First-principles data

According to r2SCAN+rVV10, ZrO2:Gd (12.5 cat%) in the monoclinic P21/c phase with compensating V_O on 3.12% of sites (fully relaxed, single Zr28Gd4O62 SQS) has a Gd effective coordination number of 6.7, a d_mean(Gd), bond length of 2.313 Å, a Zr effective coordination number of 6.5, a d_mean(Zr), bond length of 2.137 Å, an O effective coordination number of 3.4 and a d_mean(O), bond length of 2.150 Å.
At the rev-vdW-DF2//r2SCAN+rVV10 level, Hf(OEt)4 adsorbed on amorphous SiO2 with 4.1 F per nm² (adsorbed as the whole molecule, 0.69 per square nanometre) (remark: not checked against measurements; one small patch, and a learned potential made the glass; counts from the monomer, though the vapour can be largely dimers; the surface is metastable, as it has a lower form) shows an adsorbate binding energy Eb (more negative = stronger binding) of -1.08 eV.
At the ωB97M-V//r2SCAN+rVV10 level, the etch step *Hf + *OH + HCl(g) → *Hf-Cl + H2O(g) (HCl turning OH into H2O) on hydroxylated m-HfO2(-111) with terminal and bridging OH coverages of 2.3 and 2.3 nm⁻², respectively (periodic surface cell, 1.31 nm² in area) (remark: not checked against measurements; other bonds change too) shows a ΔE_rxn (separated reactants → separated products) of 1.74 eV and a reaction energy with products still adsorbed, relative to the separated reactants of -1.41 eV.
At the LAK on r2SCAN geometries level, an O atom (bonded to 1 Ga and 2 Zn; 2.58 Å from the defect) at interstitial H (charge -1; as H on metal; nearest metals Zn at 1.7 Å, Zn at 1.9 Å, In at 2.2 Å, Ga at 2.7 Å and Ga at 3.1 Å) in amorphous InGaZnO4 quenched at 3 K/ps (remark: such values missed their lab check; a learned potential made the glass; usually not the lowest form at this charge; includes a lasting rearrangement of the glass) shows a ¹⁷O QCC (C_Q) of 4.90 MHz.
According to RPBE//r2SCAN+rVV10, the reaction 1/2 O2(g) → O(surface) on Si0.5Ge0.5(100)-(2×1), with one Cl on each dimer atom, after adsorbing 6.5 O per nm² (1.23 nm² cell) (remark: r2SCAN+rVV10 missed its lab check on metals; a rebuilt layer, which a real surface needn't reach; one random arrangement of the alloy) has an integral reaction energy at this coverage, averaged from zero coverage of -3.22 eV and an average ΔE of reaction over the coverage range from 3.3 per nm² to the present coverage of -3.33 eV.
At the HSE06 on r2SCAN geometries level, an O atom (bonded to 2 In and 1 Ga at 1.89 to 2.15 Å) in amorphous ternary oxide containing indium and gallium in a mole ratio of 3 to 1 (non-defective cell, melt-quench realization 1) (remark: such values missed their lab check; a learned potential made the glass) shows a ¹⁷O QCC (C_Q) of 4.03 MHz.
At the r2SCAN+rVV10 level, a 3-layer stack of BN in Ab Bc Ab stacking (sites lettered from the bottom, anions in capitals, in an applied vertical field D/ε0, positive upward, atoms held fixed) (remark: not checked against measurements) shows an αzz/ε_0 (out-of-plane electronic polarizability per area, from the slope of potential step vs. field) of 6.17 Å.
According to transition-state theory on rev-vdW-DF2//r2SCAN+rVV10, the reaction [C4H10O3P]* + Ru(tmm)(CO)3 → [C4H10O3P]Ru(tmm)(CO)2* + CO (Ru(tmm)(CO)3 = tricarbonyl(trimethylenemethane)ruthenium) at a full inhibitor layer of butylphosphonic acid (bound by BuPO3H2 → PC4H10O3* + ½ H2; 5.6 per nm²), less one molecule per cell, on pristine TiN(100) (cell footprint 1.78 nm², gas pressure set to 10 Pa) (remark: not checked against measurements; from a constrained structure, not a true saddle; with estimated vibrations) has a log10 of the forward rate constant from the adsorbed state (s⁻¹) at 250 °C of -29.4.
According to r2SCAN+rVV10//rev-vdW-DF2, *CH2OH → *CHOH + *H over W(110) (remark: not checked against measurements) has a ΔE_rxn (species adsorbed separately) of -0.42 eV.
According to ωB97M-V//ωB97X-D3(BJ), the gas-phase dissociation AsMe2(SMe)⁻ → AsMe(SMe) + CH3⁻ (remark: not checked against measurements; the ion is at best metastable) has a ΔE of dissociation at 0 K of 2.30 eV.
According to optB88-vdW//rev-vdW-DF2, the reaction of adsorbed H2 with adsorbed F to give adsorbed HF and adsorbed H on the Al-terminated (110) surface of Al3Ti (remark: not checked against measurements) has a ΔE_rxn (species adsorbed separately) of 1.26 eV.
At the scalar-relativistic MP2 level, an isolated neutral Be–Ge atom pair (head-on approach along the lowest potential curve found, at the stated c.m. energy) (remark: not checked against measurements) shows an internuclear separation at closest approach for E = 1 eV of 1.665 Å, an internuclear separation at closest approach for E = 3 eV of 1.526 Å, an internuclear separation at closest approach for E = 10 eV of 1.267 Å, an internuclear separation at closest approach for E = 30 eV of 0.976 Å, an internuclear separation at closest approach for E = 100 eV of 0.699 Å and an internuclear separation at closest approach for E = 300 eV of 0.4987 Å.
According to RPBE on rescaled r2SCAN geometries, a freestanding (110) thin film (t = 0.76 nm) of copper (space group Fm-3m, No. 225) (6 atomic layers thick, top surface covered by an ordered chlorine overlayer at 5.5 atoms nm⁻²) (remark: this method missed its lab check on elements' work functions) has an average work function of the top and bottom surfaces of 4.92 eV.
At the transition-state theory on r2SCAN+rVV10 level, the reaction Mo(PhEt)2 → Mo(PhEt)* + PhEt* (Mo(PhEt)2 = bis(ethylbenzene)molybdenum) at a full inhibitor layer of butanethiol (bound by BuSH → C4H9S* + ½ H2; 5.9 per nm²), less one molecule per cell, on bare Mo(110) (1.54 nm² cell, gas at 10 Pa) (remark: not checked against measurements; a structure isn't fully relaxed; from a constrained structure, not a true saddle; the final products' energy is unknown; the inhibitors move aside, over an unknown barrier; with estimated vibrations) shows a log10 of the net rate per site in s⁻¹ at 150 °C, ignoring competing reactions of -96.0, a log10 of the net rate per site in s⁻¹ at 250 °C, ignoring competing reactions of -77.9 and a log10 of the net rate per site in s⁻¹ at 350 °C, ignoring competing reactions of -65.5.
According to r2SCAN ΔSCF on r2SCAN+rVV10 geometries, a surface Si atom (bonded to 3 N, and to Cl of the adsorbate; 0.2 Å below the adsorbate-free surface's top heavy atom) beside the adsorbed product of the step HfCl4 → HfCl3* + Cl* on bare (0001)-oriented β-Si3N4 surface (surface coverage 0.67 nm⁻²) (remark: its lab check passed, but had no case like this; the surface is metastable, as it has a lower form; the product may have lower forms) has a Si 2p3/2 binding energy (referenced to the vacuum level of the adsorbate-free surface, calibrated to one measured line) of 106.52 eV, a Si 2p3/2 chemical shift referenced to the substrate's own Si 2p3/2 line of -0.29 eV, a Si 2p3/2 XPS shift due to initial-state effects, measured from the substrate's own peak of -0.34 eV and a ΔBE_final(Si 2p3/2) vs. substrate peak of 0.05 eV.
According to r²SCAN, ZrO2 in the monoclinic P21/c phase, Nb substituting on 3.12% of cation sites and N on 1.56% of anion sites (fully relaxed, single Zr31NbO63N SQS) (remark: not checked against measurements) has a ΔE vs. Pca2_1 of -52.9 meV per formula unit.
At the r2SCAN+rVV10 level, a single Ir adatom at a B step (with a triangular microfacet), with Ge in every second site of its edge, of Ir(111) (remark: the adatom is metastable, as it's lower once it enters or rearranges the surface; the added element's arrangement is assumed) shows an energy at the lower step edge relative to the terrace of -1.137 eV.
According to scalar-relativistic PBE0, an isolated neutral Br–Mo atom pair (lowest electronic state found, relative to the separated-atom limit) (remark: not checked against measurements) has a pair interaction energy at an interatomic distance of 0.7 Å of 702.0 eV, a pair interaction energy at an interatomic distance of 0.8 Å of 437.7 eV, a pair interaction energy at an interatomic distance of 0.9 Å of 280.9 eV, a pair interaction energy at an interatomic distance of 1 Å of 182.1 eV, a pair interaction energy at an interatomic distance of 1.1 Å of 118.4 eV and a pair interaction energy at an interatomic distance of 1.2 Å of 77.18 eV.
According to r²SCAN, Ge dangling-bond defect of the Ge_2O≡Ge type near the interface of GeO2 on Ge(001) (0.9 Å into the Ge from interface 1, total charge 0, reaction: Ge• + H2 → Ge-H + H) (remark: one path at one site in one model; the released atom ends up bonded, not free; not checked against measurements) has an activation barrier in the forward direction of 1.30 eV.
According to a mean-field microkinetic model on rev-vdW-DF2 (worse than guessing on published processes), thermal ALD of Ru on Ru(0001) from Ru(2,3-dimethylbutadiene)(CO)3, followed by O3 (doses: 10 Pa for 2 s then 100 Pa for 10 s, with 5 s purges, dmbd: 2,3-dimethylbutadiene) (remark: this model missed its lab check; the model has no sink for the precursor's carbon, so any that stays limits growth; no sign that the precursor is stable; rests on which adsorbates are assumed to crowd each other; the precursor may go on decomposing, so the real window may end far lower; the film may be impure; the window has gaps) has an upper temperature limit of the ALD window (scanned from 50 to 400 °C) of 400 °C.
According to HSE06-D3(BJ)//r2SCAN+rVV10, the etch step (*Si)(*SiH)2SiH + HF(g) + H2O(g) → (*Si)(*SiH)SiHF + *SiH2 + H2O(g) (HF breaking the Si-Si chain bond, with H2O as the proton's relay) on H-terminated Si(110) (one H per surface Si atom) (simulation box with 1.25 nm² in-plane area) (remark: its k-points omit Γ, so the gap may be too wide) has an E_LUMO − E_vac of the slab (after the step, any gaseous product desorbed) of -3.18 eV.
According to ωB97M-V//ωB97X-D3(BJ), the gas-phase dissociative ionization e⁻ + Zn(NHMe)2 → Zn(NHMe)⁺ + NHMe + 2 e⁻ (remark: not checked against measurements; a ground state's spin is unsure) has a thermodynamic energy threshold E_thr at 0 K of 10.99 eV.
According to LAK with a full core hole on r2SCAN geometries, an O atom (neighbours Ga at 1.87 Å (which has 4 O), Zn at 1.90 Å (4 O), Zn at 1.96 Å (4 O), Zn at 1.98 Å (4 O)) in amorphous 1:3:2 indium-gallium-zinc oxide (undefected host, quenched structure no. 1, broadening width 1 eV, energies corrected to reproduce the experimental peak in ZnO) (remark: such values missed their lab check; a learned potential made the glass) has an oxygen K-edge photoabsorption onset (defined by σ reaching 0.25 Mb) of 532.85 eV, a centroid energy of the O K-edge absorption spectrum between 528 and 548 eV of 539.31 eV, a photon energy of the 1st of 2 absorption maxima at the oxygen K edge of 535.4 eV and an O K-edge absorption peak energy (2nd of 2 peaks) of 538.4 eV.
At the scalar-relativistic r2SCAN level, an isolated pair of neutral Pt and Bi atoms (lowest electronic state found, the interaction energy over the bare nuclei's repulsion) (remark: not checked against measurements; lacks spin-orbit coupling, which matters here) shows a Coulomb screening factor for atoms 2 Å apart of 6.86e-06, a Coulomb screening factor for atoms 2.2 Å apart of -5.72e-05 and a Coulomb screening factor for atoms 2.4 Å apart of -7.83e-05.